Q: What does r²SCAN + T-matrix and Boltzmann transport give for Si-site Sn in beta-silicon carbide (charge-neutral) (remark: this method missed its lab check; may not be converged in the phonon mesh; rough, as it's largely extrapolated to long waves)?
A: The lattice thermal conductivity at 300 K (1e21 defects/cm³) is 72.7 W/(m K).